First-principles data

| compound | system | method | remark | core-level C 1s binding energy (from the vacuum level of the adsorbate-free surface, calibrated to one measured line) [eV] |
|---|---|---|---|---|
| a-SiO₂ functionalized with OH at 4.1 groups/nm² | C atom (in CF2; bonded to 2 F, and to O and Si of the surface) of reacted CF2 (inserted into a surface Si-O bond), θ = 0.69 nm⁻² | r2SCAN ΔSCF on r2SCAN+rVV10 geometries | its lab check passed, but had no case like this; one small patch, and a learned potential made the glass; the surface is metastable, as it has a lower form; other products may be lower | 296.12 |